DFT results

MgHCl (P63/mmc), +2.25% biaxial strain in the (11-20) plane by DFT (r2SCAN) => hole eff. mass (directional harmonic avg.) 0.861 m_0, strain energy 3.054 meV atom⁻¹, mean in-plane normal stress in the tension-positive convention 1.166 GPa
ScCsTe2O8 (P-3m1, trigonal) by DFT (PBEsol) (remark: doubtful) => hole eff. mass (directional harmonic avg.) 2.822 m_0
Rb-K-Cd-Bi compound Rb2K2CdBi2 (R-3m, rhombohedral), biaxially strained by -1% in the (10-10) plane by DFT (r2SCAN) (remark: doubtful) => hole eff. mass (directional harmonic avg.) 1.243 m_0
SnGe3Se3Te (Pm) by GLLB-SC => hole eff. mass (directional harmonic avg.) 0.443 m_0
Ga4BP5 (I-4m2, tetragonal) by SCAN+rVV10 => hole eff. mass (directional harmonic avg.) 0.238 m_0
Sr4MgSe5 (strontium magnesium selenide) (I4/mmm, tetragonal), constrained to the Sr4MgS5 lattice by DFT (r2SCAN) => hole eff. mass (directional harmonic avg.) 0.479 m_0
rhodochrosite (manganese carbonate), -2% [0001] uniaxial strain by DFT (LDA) (remark: doubtful) => hole eff. mass (directional harmonic avg.) 2.839 m_0
HfTa2WO10 (hafnium tantalum tungsten oxide) (P4, tetragonal), under 10 GPa by AM05 (remark: doubtful) => hole eff. mass (directional harmonic avg.) 0.579 m_0
silica (SiO2) (P212121, orthorhombic) by DFT (r2SCAN) => hole eff. mass (directional harmonic avg.) 1.866 m_0
Ag2SiS3 (P21/c, monoclinic), biaxially strained by +3% in the (001) plane by DFT (PBEsol) => hole eff. mass (directional harmonic avg.) 2.859 m_0, strain energy 6.519 meV atom⁻¹, mean in-plane normal stress in the tension-positive convention 1.726 GPa
Au2HgSiS3Se (Cm, monoclinic) by DFT (r2SCAN) => hole eff. mass (directional harmonic avg.) 0.453 m_0
Sc2SSe2 (Immm, orthorhombic) by DFT (r2SCAN) => hole eff. mass (directional harmonic avg.) 0.332 m_0